Calculated properties

## InWO4 (space group P-3m1)
r²SCAN results
magnetic moment: 0.0 μB per atom

## K7Ba5Cu7O12 (space group Cm)
HSE results
calculated energy band gap: 3.2 eV